- CuAu-ordered Ga0.5Al0.5As, copper dopant on a gallium site (Cu_Ga), an ordered alloy: r2SCAN (remark: the spin is unsure) number of unpaired electrons per defect of charge -1 1, number of unpaired electrons per defect of charge -2 0.0, Cu site-projected magnetic moment inside the PAW augmentation sphere, defect charge -1 0.21 μB